Computed values

HfO₂ in the monoclinic P21/c structure, Si content 6.25% of cation sites, uncompensated oxygen-vacancy content 1.56% of oxygen sites (stress-free, Hf₃₀Si₂O₆₃ SQS supercell, one configuration) was studied in r2SCAN+rVV10, where its monoclinic β angle equals 99.5 ° and its crystal volume per cation-sublattice site equals 34.01 Å3.
monoclinic P21/c ZrO₂ with 6.25% cation-site Sc doping and 1.56% of O sites vacant for charge compensation (film constrained in plane to the (001) net of the polar phase, biaxially strained by -2%, own lowest-energy orientation, alloy modeled by one Zr₃₀Sc₂O₆₃ SQS) was studied in r2SCAN+rVV10, where its monoclinic β angle equals 97.9 °, its crystal volume per cation-sublattice site equals 33.99 Å3 and its mean in-plane stress (tensile positive) equals -9.5 GPa.
Within r2SCAN+rVV10, monoclinic P21/c ZrO₂ with 12.5% cation-site Gd doping and 3.12% of O sites vacant for charge compensation (stress-free, Zr₂₈Gd₄O₆₂ SQS supercell, one configuration) is found to have a monoclinic β angle of 98.7 ° and a crystal volume per cation-sublattice site of 35.87 Å3.
P21/c HfO₂ with 6.25% of the cations replaced by Al and 6.25% by V (stress-free, Hf₂₈Al₂V₂O₆₄ SQS supercell, one configuration) was studied in r2SCAN+rVV10, where its monoclinic β angle equals 98.6 ° and its crystal volume per cation-sublattice site equals 33.83 Å3.